Simulation summary

With r2SCAN with HSE06 band edges, we obtain for N on S's site in LaCuTeS (P21/c) (in the growth that favours it most) an energy of defect formation with the Fermi level at the gap centre of 2.21 eV.